{"compound": "MnPt2Zn8", "space_group": "Immm, No. 71", "system": "(010) slab, 7.0 Å thin film", "method": "HSE06", "remark": "not the ground state", "calculated energy band gap [eV]": 0.00}
{"compound": "Si4CSn3", "space_group": "P-4m2, No. 115", "method": "PET-MAD-S 1.6 (machine-learned potential)", "volume per atom [Å3/atom]": 22.1}
{"compound": "Hf2Pd", "space_group": "Fd-3m, No. 227", "system": "neutral Pd self-interstitial, 24 atoms per supercell", "method": "r²SCAN", "displacement d_max of the most displaced host atom [Å]": 0.996}
{"compound": "KBi2SbO6", "space_group": "R3, No. 146", "system": "neutral Bi-site vacancy (site 1 of 2), 40 atoms per supercell", "method": "OFR2", "calculated largest gap near EF [eV]": 1.612, "calculated HOMO-LUMO energy gap ΔEHL [eV]": 0.000}